DFT results

crystal  space group  case  method  result
GdLa7O12  I212121, orthorhombic  -  r2SCAN meta-GGA  mean phonon frequency ⟨ω⟩ for La atoms 141 cm⁻¹; mean phonon frequency ⟨ω⟩ for Gd atoms 135 cm⁻¹; mean phonon frequency ⟨ω⟩ for O atoms 335 cm⁻¹
Ga6La4O15  Ima2, orthorhombic  -  r2SCAN meta-GGA  mean phonon frequency ⟨ω⟩ for La atoms 131 cm⁻¹; mean phonon frequency ⟨ω⟩ for Ga atoms 248 cm⁻¹; mean phonon frequency ⟨ω⟩ for O atoms 425 cm⁻¹
Sc2Se3  R-3m  at 600 K  r²SCAN+rVV10  frequency below which phonons contribute 50% of κL in 100 nm grains 68 cm⁻¹; frequency below which phonons contribute 90% of κL in 100 nm grains 115 cm⁻¹
Ga5CoYb  P4/mmm, tetragonal  -  r2SCAN meta-GGA  phonon free energy at 50 K 28 meV per atom; phonon free energy at 100 K 24 meV per atom; phonon free energy at 200 K 3 meV per atom; phonon free energy at 298 K -28 meV per atom; phonon free energy at 600 K -169 meV per atom; phonon free energy at 1000 K -414 meV per atom